Simulation summary

crystal & case & functional & remark & E$_{seg}$,min (from a bulk Au substitutional site, negative if bound) [eV] \\
\hline
K at the Σ5 (310)[001] symmetric tilt grain boundary in fcc Au & one solute atom per 0.54 nm² & DFT (r2SCAN) & this method missed its lab check & -1.30 \\